Calculated properties

[SOGGA] SrCaSi (space group F-43m), V_Si^{×} center, supercell of 24 atoms (remark: doubtful): total magnetization of the cell = 0.500 Bohr magnetons, highest spin moment of any atom = 0.010 Bohr magnetons
[r²SCAN+rVV10] W3MoSe3Te5 (space group Cm), Nb_W center (site 2 of 3), sublattice concentration 1/6 (remark: doubtful: the moment doesn't fit the electron count, so bands are partly filled on this k-mesh): total magnetization of the cell = 0.750 Bohr magnetons, highest spin moment of any atom = 0.153 Bohr magnetons
[HSE06] InGaAl2P4 (space group R3m), Si substituting for P (next to 3 Al and 1 Ga), 1 in 16 (remark: doubtful): total magnetization of the cell = 0.000 Bohr magnetons, highest spin moment of any atom = 0.000 Bohr magnetons
[LDA] ScBiS3 (space group P21/m), P substituting for S (next to 3 Bi), 1 in 24: total magnetization of the cell = 1 Bohr magnetons, highest spin moment of any atom = 0.678 Bohr magnetons
[HSE03] Mn3GaN (space group R-3m), C substituting for N, 1 in 7: total magnetization of the cell = 66.59 Bohr magnetons, highest spin moment of any atom = 3.009 Bohr magnetons
[r2SCAN] FrSbO3 (space group R-3), N_O center, sublattice concentration 1/18 (remark: doubtful: the cell isn't fully relaxed): total magnetization of the cell = 1 Bohr magnetons, highest spin moment of any atom = 0.777 Bohr magnetons
[LDA] Li8TeSe3O16 (space group P2), V_Li^{×} center (site 2 of 5), supercell of 28 atoms: total magnetization of the cell = 1 Bohr magnetons, highest spin moment of any atom = 0.343 Bohr magnetons
[TASK] H2InAsO5 (space group P-1), Si_As center, sublattice concentration 1/4: total magnetization of the cell = 1 Bohr magnetons, highest spin moment of any atom = 0.635 Bohr magnetons